Simulation summary

At the DFT (r2SCAN) level, PdAgCuSe$_4$ in Imma shows a density of 6.535 g/cm³, a mean distance to the nearest neighbour of 2.482 Å, a lattice constant a of 7.057 Å, a lattice constant b of 7.450 Å, a lattice constant c of 11.48 Å and a mean distance from the Se site to its first shell of neighbours of 2.508 Å. At the MACE-MPA-0 (machine-learned potential) level, Ta$_3$Cu$_2$ in I4/mmm shows a bulk modulus of 202 GPa.